Ta₂Co₂Au (P4/mbm) | DFT (r2SCAN) | interband part of Im ε(ω) at a photon energy of 0.5 eV: 52 | interband part of Im ε(ω) at a photon energy of 0.75 eV: 34 | interband part of Im ε(ω) at a photon energy of 1 eV: 29 | interband part of Im ε(ω) at a photon energy of 1.25 eV: 27 | interband part of Im ε(ω) at a photon energy of 1.5 eV: 21 | interband part of Im ε(ω) at a photon energy of 2 eV: 23
PdAuTe4 (P2/m) | r2SCAN+rVV10 | interband part of Im ε(ω) at a photon energy of 0.5 eV: 68 | interband part of Im ε(ω) at a photon energy of 0.75 eV: 62 | interband part of Im ε(ω) at a photon energy of 1 eV: 45 | interband part of Im ε(ω) at a photon energy of 1.25 eV: 39 | interband part of Im ε(ω) at a photon energy of 1.5 eV: 36 | interband part of Im ε(ω) at a photon energy of 2 eV: 23
Mg3ZnAl12 (P4/mmm) | DFT (r2SCAN) | interband part of Im ε(ω) at a photon energy of 0.5 eV: 143 | interband part of Im ε(ω) at a photon energy of 0.75 eV: 94 | interband part of Im ε(ω) at a photon energy of 1 eV: 57 | interband part of Im ε(ω) at a photon energy of 1.25 eV: 37 | interband part of Im ε(ω) at a photon energy of 1.5 eV: 27 | interband part of Im ε(ω) at a photon energy of 2 eV: 35
Zr6CoPd2 (P-62m) | DFT (r2SCAN) | interband part of Im ε(ω) at a photon energy of 3 eV: 15 | interband part of Im ε(ω) at a photon energy of 5 eV: 9.3
HfNi₆Si₄ (P6̄m2) | DFT (r2SCAN) | interband part of Im ε(ω) at a photon energy of 0.5 eV: 47 | interband part of Im ε(ω) at a photon energy of 0.75 eV: 39 | interband part of Im ε(ω) at a photon energy of 1 eV: 24 | interband part of Im ε(ω) at a photon energy of 1.25 eV: 23 | interband part of Im ε(ω) at a photon energy of 1.5 eV: 22 | interband part of Im ε(ω) at a photon energy of 2 eV: 18
Ca₃ZnAl₄ (Pmmn) | DFT (r2SCAN) | interband part of Im ε(ω) at a photon energy of 3 eV: 15 | interband part of Im ε(ω) at a photon energy of 5 eV: 4.7
Fe₆CoIr (P4/mmm) | DFT (r2SCAN) | interband part of Im ε(ω) at a photon energy of 3 eV: 15 | interband part of Im ε(ω) at a photon energy of 5 eV: 6.4
La₂Co (Pnma) | DFT (r2SCAN) | interband part of Im ε(ω) at a photon energy of 0.5 eV: 49 | interband part of Im ε(ω) at a photon energy of 0.75 eV: 30 | interband part of Im ε(ω) at a photon energy of 1 eV: 29 | interband part of Im ε(ω) at a photon energy of 1.25 eV: 26 | interband part of Im ε(ω) at a photon energy of 1.5 eV: 27 | interband part of Im ε(ω) at a photon energy of 2 eV: 25
Sr₂MgGa₃Al₄ (P4̄m2) | DFT (r2SCAN) | interband part of Im ε(ω) at a photon energy of 3 eV: 21 | interband part of Im ε(ω) at a photon energy of 5 eV: 4.5
Ba2AgAu6Ga (R-3m) | DFT (r2SCAN) | interband part of Im ε(ω) at a photon energy of 0.5 eV: 23 | interband part of Im ε(ω) at a photon energy of 0.75 eV: 31 | interband part of Im ε(ω) at a photon energy of 1 eV: 35 | interband part of Im ε(ω) at a photon energy of 1.25 eV: 23 | interband part of Im ε(ω) at a photon energy of 1.5 eV: 17 | interband part of Im ε(ω) at a photon energy of 2 eV: 17
Sr2Ag4AuZn3 (P-4m2) | DFT (r2SCAN) | interband part of Im ε(ω) at a photon energy of 0.5 eV: 53 | interband part of Im ε(ω) at a photon energy of 0.75 eV: 41 | interband part of Im ε(ω) at a photon energy of 1 eV: 39 | interband part of Im ε(ω) at a photon energy of 1.25 eV: 23 | interband part of Im ε(ω) at a photon energy of 1.5 eV: 17 | interband part of Im ε(ω) at a photon energy of 2 eV: 12
Y2ZnIn (Fm-3m) | DFT (r2SCAN) | interband part of Im ε(ω) at a photon energy of 3 eV: 15 | interband part of Im ε(ω) at a photon energy of 5 eV: 5.1
Ba₂Pt₆ZnP (R3̄m) | DFT (r2SCAN) | interband part of Im ε(ω) at a photon energy of 0.5 eV: 50 | interband part of Im ε(ω) at a photon energy of 0.75 eV: 46 | interband part of Im ε(ω) at a photon energy of 1 eV: 22 | interband part of Im ε(ω) at a photon energy of 1.25 eV: 15 | interband part of Im ε(ω) at a photon energy of 1.5 eV: 13 | interband part of Im ε(ω) at a photon energy of 2 eV: 17
Mg₂RuSn (P6₃/mmc) | DFT (r2SCAN) | interband part of Im ε(ω) at a photon energy of 3 eV: 7.9 | interband part of Im ε(ω) at a photon energy of 5 eV: 9.3
La2Pd4Al3 (Cmce) | DFT (r2SCAN) | interband part of Im ε(ω) at a photon energy of 3 eV: 11 | interband part of Im ε(ω) at a photon energy of 5 eV: 8.1
MgSc₄S₅ (I4/m) | DFT (r2SCAN) | interband part of Im ε(ω) at a photon energy of 3 eV: 0.59 | interband part of Im ε(ω) at a photon energy of 5 eV: 5.9